DFT results

Hf-site Ga near the a-HfO2/a-InGaZn4O7 interface, 1.0 Å from interface 1 in a-HfO2, coordinated by 7 O by TASK (remark: one site in one model; the glass itself may hold the carrier; includes a wider rearrangement of the stack; involves a charge at which the stack's own anions bond to each other; not converged with the cell's size; the same calculation in HSE06 missed its lab check) -> ε(+1/-1) − E_VBM, a-InGaZn4O7 0.45 eV
Al(CH3)2 on Al/Sc-terminated Al3Sc(111) with preadsorbed acac (2.5 nm⁻²), 2.03 nm² cell, acac: acetylacetonate by RPBE//rev-vdW-DF2 (remark: the same calculation in rev-vdW-DF2 missed its lab check on clean surfaces) -> E_f [reference phases: Al(s), CH4(g), H2(g)] 0.64 eV
Co_5 on NH-terminated TiN(111), NH filling every site of the next N layer, minimum-energy configuration found, non-reacted with the surface by r2SCAN+rVV10 (remark: this method missed its lab check; the intact adatom is only metastable; rests on an intact structure that is metastable against reacting with the surface; an idealized termination) -> binding energy per atom relative to isolated adatoms (positive = bound) 0.00 eV, detachment energy of one atom to an isolated adatom -0.80 eV
Ca/Si co-substituted wurtzite GaN with cation-site fractions of 16.7% Ca and 16.7% Si, uniform switching path through layered-hexagonal, (0001) film, ε_biax = +2%, one quasirandom Ga32Ca8Si8N48 cell by r2SCAN+rVV10 -> mean anion travel with respect to the cation sublattice 1.172 Å, effective charge per anion over the polarisation reversal path -3.08 e
aqueous conversion of [Fe(CH2N5)(OH)(H2O)4] (octahedral, quintet, ligand bound by 1 ring N) to [Fe(CH2N5)(OH)(H2O)2] (tetrahedral, quintet, ligand bound by 1 ring N), balanced by liquid water; ligand, in any protonation state: 5-aminotetrazolate by ωB97M-V/SMD//B3LYP-D4 with no outer waters (remark: not checked against measurements) -> change in standard Gibbs free energy at 25 °C 6.4 kJ/mol
4H-CSi in P63mc, vanadium replacing Si next to a vacant C site, most favourable atomic arrangement for each defect charge by HSEsol (remark: the spin is unsure; not checked against measurements) -> relaxation volume ΔV_rel of the 0 charge state -1.4 Å3, dE_f/dε for biaxial strain in the (001) plane, tension positive, q = 0 -68 meV/%, strain derivative of the defect formation energy for uniaxial stress along [100] (tensile strain positive), charge state 0, minimum over defect orientations -61 meV/%, strain sensitivity of the defect formation energy under [100] uniaxial tensile stress, signed maximum over orientations (q = 0) 41 meV/%
reaction Al(dmap)Cl* → AlCl* + dmap* on Al/Cu-terminated η2-CuAl(001) (axes b < c < a), dmap: 1-dimethylamino-2-propoxide by r2SCAN+rVV10//rev-vdW-DF2 (remark: this method puts whole depositions too far uphill) -> ΔE_rxn (species adsorbed separately) 0.77 eV
homogeneous gas reaction in which TaHBr4 and SiH4 swap ligands to yield TaH2Br3 and SiH3Br by ωB97X-D3(BJ) -> Ta–H internuclear separation for the new bond in the first-listed product 1.74 Å, MBO of the newly formed Ta–H bond in product 1 0.97, partial atomic charge (Hirshfeld) on Ta in product 1 0.48 e, length of the newly formed Si–Br bond in the second product 2.21 Å, Mayer bond order (MBO) of the newly formed Si–Br bond in the second product 1.13, charge on the silicon centre in the second product by Hirshfeld partitioning 0.31 e